First-principles data

ωB97X-D3(BJ) gives gaseous FeCl2(CO) (name: carbonyldichloroiron) a central atom–ligand distance d(Fe–Cl) of 2.161 Å, a distance between the iron and carbon atoms of 2.170 Å, a C–Fe–Cl interatomic angle of 103 deg and a bond angle ∠(Cl–Fe–Cl) of 154 deg. ωB97X-D3(BJ) gives gaseous FeCl(CO)4⁺ (singlet, cation of: tetracarbonylchloroiron) (remark: a ground state's spin is unsure) a distance between the iron and chlorine atoms of 2.144 Å, a shortest Fe–C bond length (central atom to ligand) of 1.837 Å, a center-to-ligand d_max(Fe–C) of 1.919 Å, a smallest C–Fe–C valence angle of 93 deg, a largest ∠C–Fe–C of 170 deg and a smallest angle subtended at iron by its carbon and chlorine neighbours of 85 deg. ωB97X-D3(BJ) gives gaseous FeCl3⁻ (quintet, anion of: iron trichloride) a central atom–ligand distance d(Fe–Cl) of 2.236 Å and a bond angle ∠(Cl–Fe–Cl) of 120 deg. ωB97X-D3(BJ) gives gaseous FeCl⁻ (quintet, anion of: iron monochloride) a distance between the iron and chlorine atoms of 2.275 Å.